First-principles data

Within r2SCAN+rVV10, Cs4EuBr6 (space group R-3c) is found to have a total magnetic moment per atom of 0.64 Bohr magnetons per atom. Within r2SCAN+rVV10, rhombohedral PdCr3Te8 (space group R-3m, rhombohedral) is found to have a total magnetic moment per atom of 0.65 Bohr magnetons per atom. Within r2SCAN, rhombohedral Pd4Zn (space group R-3m, rhombohedral) is found to have a total magnetic moment per atom of 0.00 Bohr magnetons per atom. hexagonal Hf2Mn3Si (space group P6_3/mmc, hexagonal) was studied in r2SCAN, where its total magnetic moment per atom equals 0.24 Bohr magnetons per atom.